First-principles data

[r2SCANh] copper palladium fluoride (CuPdF4) (space group #4): theoretical electronic band gap = 2.16 eV
[HSE06] La2GeI2 (space group #194): theoretical electronic band gap = 0.79 eV
[r2SCAN+rVV10] 1T-platinum(IV) sulfide (space group #164): theoretical electronic band gap = 0.78 eV; vs measured: band gap = 0.95 eV
[GW (G0W0@r2SCAN)] Ba-Ca-Sn compound BaCaSn (space group #62), start: r²SCAN: theoretical electronic band gap = 0.75 eV
[PBE0] rubidium potassium magnesium fluoride (RbKMgF4) (space group #174): theoretical electronic band gap = 8.83 eV
[HSE06] sodium cadmium chloride (NaCdCl3) (space group #148): theoretical electronic band gap = 5.25 eV
[r2SCAN+D4] SiH2F2 (space group #14): theoretical electronic band gap = 7.07 eV
[r²SCAN] sodium bismuth aluminum oxide (Na2Bi2Al2O7) (space group #147): theoretical electronic band gap = 3.63 eV